DFT results

compound; symmetry; functional; result
Fe2V(PO4)3; C2/c; r²SCAN+U; "mean Bader basin volume (Fe) 7.6 Å³; mean Bader basin volume (V) 9.0 Å³; mean Bader basin volume (P) 2.8 Å³; mean Bader basin volume (O) 14.9 Å³"
Ba₈CoTi₃Si₈O₃₂; P4, #75; r²SCAN+U; bulk modulus 90 GPa
potassium sodium beryllium oxide (K₂Na₄Be₂O₅); P4₂/mnm, #136; r2SCAN; "electron density of states mass 0.45 m_e; effective density of conduction states at 300 K 7.5e+18 per cm³; distance to the next conduction band 1.28 eV; hole mass 9.0 m_e; hole density of states mass 21 m_e; effective density of valence states at 300 K 2.4e+21 per cm³"
sodium silver yttrium chloride (Na₂AgYCl₆); R3, #146; r²SCAN+rVV10 shifted to the HSE06 gap; "onset of direct absorption at 1 per μm 5.47 eV; calculated onset above band gap 0.18 eV; onset of direct absorption at 10 per μm 5.73 eV; direct absorption at 589 nm 0.00 per μm; efficiency of an ideal solar cell 0.5 μm thick by direct absorption 0.0 %"
CaYAgS3; Cmcm; r2SCAN; electron effective mass 0.88 electron masses
barium molybdenum selenide (Ba₂Mo₁₅Se₁₉); R-3c, #167; r2SCAN; "mean Bader basin volume (Ba) 29.6 Å³; mean Bader basin volume (Mo) 14.1 Å³; mean Bader basin volume (Se) 29.1 Å³"
Ag2CoTi2S6; C2/m; HSE06; calculated least direct gap 1.51 eV
intermetallic V₂Co₃Rh₃; Pmmm, #47; r2SCAN; formation energy -0.2 eV per atom
Bi3AuO6; Cmc21; r2SCAN; formation energy -1.0 eV per atom
Hf3CTe; Cmcm; r2SCAN; mean interband ε2 from 800 to 2500 nm 41
silver palladium aluminum fluoride (Ag₂PdAlF₆); P-1, #2; r2SCAN; distance to the next valence band of its spin 0.12 eV
InGeS₃; P-31m, #162; r²SCAN+rVV10 shifted to the HSE06 gap; "calculated onset above band gap 0.99 eV; onset of direct absorption at 10 per μm 3.13 eV; direct absorption at 589 nm 0.00 per μm; efficiency of an ideal solar cell 0.5 μm thick by direct absorption 3.9 %"
GdZnTl; P63/mmc; r2SCAN; site moments (Gd) 7.27 μB
zirconium palladium germanide (Zr₂PdGe₂); P4/mbm, #127; r2SCAN; "field gradient Vzz (Zr) -3.48 ×10²¹ V/m²; field gradient's asymmetry (Zr) 0.46; quadrupole coupling size (Zr) 14.8 MHz; highest NQR line (Zr) 4.28 MHz; field gradient Vzz (Pd) -5.09 ×10²¹ V/m²; field gradient's asymmetry (Pd) 0.00"
Hf2Ti3In3; Immm; r2SCAN; formation energy -0.2 eV per atom
Ba₂Ru₂As₂N; C2/m, #12; r2SCAN; "elastic constant (C44) 45.7 GPa; elastic constant (C55) 33.7 GPa; elastic constant (C66) 41.5 GPa; elastic constant (C15) -1.1 GPa; elastic constant (C25) 12.9 GPa; elastic constant (C35) -6.4 GPa"